DFT results

compound, functional, remark, result
"Ga0.75Al0.25Sb/InSb0.0625As0.9375 heterojunction, strained to GaSb (001)", HSE06+SOC, -, conduction band offset (second layer relative to the first layer) -1.083 eV; valence band offset (first layer relative to the second layer) 0.411 eV; computed E_g(first layer) 0.880 eV; computed E_g(second layer) 0.208 eV
"GaAs0.375P0.5Sb0.125/Al0.875Ga0.125As0.5625P0.4375 heterojunction, strained to GaAs (001)", HSE06+SOC, -, conduction band offset (second layer relative to the first layer) -0.330 eV; valence band offset (first layer relative to the second layer) 0.611 eV; computed E_g(first layer) 1.619 eV; computed E_g(second layer) 1.901 eV
"Al0.25In0.75P/Ga0.5625In0.4375As heterojunction, strained to Al0.25In0.75P (001)", HSE06+SOC, -, conduction band offset (second layer relative to the first layer) -0.588 eV; valence band offset (first layer relative to the second layer) -0.635 eV; computed E_g(first layer) 1.963 eV; computed E_g(second layer) 0.739 eV
"β-Ga2O3/β-In0.25Al0.75GaO3 heterojunction, strained to β-In0.25Al0.75GaO3 (−201)", a dielectric-dependent hybrid+SOC, -, conduction band offset (second layer relative to the first layer) 0.546 eV; computed E_g(first layer) 5.038 eV; computed E_g(second layer) 5.516 eV
"In0.5625Ga0.4375As0.0625P0.9375/gallium arsenide heterojunction, strained to GaAs (001)", HSE06+SOC, -, conduction band offset (second layer relative to the first layer) -0.070 eV; valence band offset (first layer relative to the second layer) -0.392 eV; computed E_g(first layer) 1.766 eV; computed E_g(second layer) 1.304 eV
"GaP0.375As0.625/gallium arsenide heterojunction, strained to AlAs (110)", HSE06+SOC, -, conduction band offset (second layer relative to the first layer) -0.115 eV; valence band offset (first layer relative to the second layer) -0.115 eV; computed E_g(first layer) 1.496 eV; computed E_g(second layer) 1.266 eV
SrTiO3/YScO3 on SrTiO3(001), a dielectric-dependent hybrid+SOC, this method failed a lab check: barrier for electrons, conduction band offset (second layer relative to the first layer) 3.074 eV
LaSc0.25In0.75O3/La0.5Bi0.5InO3 on La0.5Bi0.5InO3(001), a dielectric-dependent hybrid+SOC, this method failed a lab check: barrier for electrons, conduction band offset (second layer relative to the first layer) -0.974 eV
"Ga0.5In0.5As/Ga0.1875In0.8125P heterojunction, strained to InP (001)", HSE06+SOC, -, conduction band offset (second layer relative to the first layer) 0.348 eV; valence band offset (first layer relative to the second layer) 0.368 eV; computed E_g(first layer) 0.652 eV; computed E_g(second layer) 1.368 eV
"zinc telluride/Al0.125In0.875As heterojunction, strained to ZnTe (110)", HSE06+SOC, this method failed a lab check: barrier for electrons, conduction band offset (second layer relative to the first layer) -1.444 eV
"In0.8125Al0.1875As0.5Sb0.5/In0.4375Al0.5625As0.125Sb0.875 heterojunction, strained to In0.125Al0.875Sb (110)", HSE06+SOC, -, conduction band offset (second layer relative to the first layer) 0.745 eV; valence band offset (first layer relative to the second layer) -0.081 eV; computed E_g(first layer) 0.427 eV; computed E_g(second layer) 1.090 eV
ZnS0.75Se0.25/GaAs0.25P0.75 on AlP(110), HSE06+SOC, this method failed a lab check: barrier for electrons, conduction band offset (second layer relative to the first layer) 0.115 eV
"cadmium sulfide/MgSe0.6875S0.3125 heterojunction, strained to InP (001)", HSE06+SOC, -, conduction band offset (second layer relative to the first layer) 1.272 eV; valence band offset (first layer relative to the second layer) 0.290 eV; computed E_g(first layer) 2.092 eV; computed E_g(second layer) 3.653 eV
Al0.625Ga0.375As/In0.625Ga0.375P on GaAs(001), HSE06+SOC, -, conduction band offset (second layer relative to the first layer) -0.307 eV; valence band offset (first layer relative to the second layer) 0.097 eV; computed E_g(first layer) 1.955 eV; computed E_g(second layer) 1.745 eV
"Al0.375Ga0.625As0.875Sb0.125/Ga0.8125Al0.1875As heterojunction, strained to GaAs (001)", HSE06+SOC, -, conduction band offset (second layer relative to the first layer) -0.175 eV; valence band offset (first layer relative to the second layer) 0.174 eV; computed E_g(first layer) 1.535 eV; computed E_g(second layer) 1.534 eV
"lanthanum scandate/BaTi0.25Sn0.75O3 heterojunction, strained to LaScO3 (001)", a dielectric-dependent hybrid+SOC, this method failed a lab check: barrier for electrons, conduction band offset (second layer relative to the first layer) -1.918 eV
KNbO3/PbSnO3 on PbSnO3(001), a dielectric-dependent hybrid+SOC, this method failed a lab check: barrier for electrons, conduction band offset (second layer relative to the first layer) 0.576 eV
"Al0.9375In0.0625P/gallium arsenide heterojunction, strained to GaAs (001)", HSE06+SOC, -, conduction band offset (second layer relative to the first layer) 0.259 eV; valence band offset (first layer relative to the second layer) -0.874 eV; computed E_g(first layer) 1.919 eV; computed E_g(second layer) 1.304 eV
"MgSe0.125S0.875/zinc selenide heterojunction, strained to GaAs (001)", HSE06+SOC, -, conduction band offset (second layer relative to the first layer) -0.528 eV; valence band offset (first layer relative to the second layer) -1.388 eV; computed E_g(first layer) 4.234 eV; computed E_g(second layer) 2.318 eV
"InSb0.25P0.75/gallium antimonide heterojunction, strained to AlP0.125Sb0.875 (001)", HSE06+SOC, -, conduction band offset (second layer relative to the first layer) 0.510 eV; valence band offset (first layer relative to the second layer) -0.560 eV; computed E_g(first layer) 0.662 eV; computed E_g(second layer) 0.612 eV
In0.125Al0.875P/GaAs0.6875P0.3125 on GaAs(001), HSE06+SOC, -, conduction band offset (second layer relative to the first layer) 0.357 eV; valence band offset (first layer relative to the second layer) -0.756 eV; computed E_g(first layer) 1.949 eV; computed E_g(second layer) 1.550 eV
"Ge0.875Si0.125/germanium heterojunction, strained to Ge (001)", HSE06+SOC, -, conduction band offset (second layer relative to the first layer) -0.016 eV; valence band offset (first layer relative to the second layer) -0.080 eV; computed E_g(first layer) 0.811 eV; computed E_g(second layer) 0.716 eV
"Al0.6875In0.3125As/indium phosphide heterojunction, strained to InP (001)", HSE06+SOC, -, conduction band offset (second layer relative to the first layer) -0.489 eV; valence band offset (first layer relative to the second layer) 0.164 eV; computed E_g(first layer) 1.709 eV; computed E_g(second layer) 1.384 eV
"magnesium sulfide/Al0.25In0.75P heterojunction, strained to Ge (110)", HSE06+SOC, this method failed a lab check: barrier for electrons, conduction band offset (second layer relative to the first layer) -0.438 eV